First-principles data

Task: estimate the mBEEF result for TiFeNiAl [No. 216] (remark: doubtful).
Answer: enthalpy of formation -0.61 eV/atom

Task: estimate the rev-vdW-DF2 result for HfMo$_2$Se$_8$ [No. 164].
Answer: enthalpy of formation -0.22 eV/atom

Task: estimate the MACE-MPA-0 (machine-learned potential) result for U3Si2C2 [I4/mmm].
Answer: enthalpy of formation -0.27 eV/atom

Q: What does SevenNet-0 (machine-learned potential) give for NaIF [No. 139]?
A: The enthalpy of formation is -1.71 eV/atom.